compound & space group & system & method & result \\
\hline
monoclinic Mo$_{5}$ZrN$_{6}$ & C2/m & - & DFT (PBEsol) & electronic density of states near the Fermi level (within about 0.4 eV) 0.396 states/eV per atom \\
GeSi2O6 & C222 & +1% biaxial strain in the (100) plane & optB88-vdW & electron effective mass 0.54 m₀ \\
orthorhombic Ge$_{2}$Si & Imm2 & pressure: 4 GPa & DFT (PBEsol) & maximum first-shell bond length around germanium 2.416 angstrom; volume change -4.544 % \\
Ir2TlPb2 & P-3m1 & +1.2% uniaxial strain along [0001] & DFT (PBEsol) & DOS(E$_{F}$) 0.336 states/eV per atom; strain energy 0.496 meV atom⁻¹; uniaxial stress σ (positive in tension) 0.684 GPa \\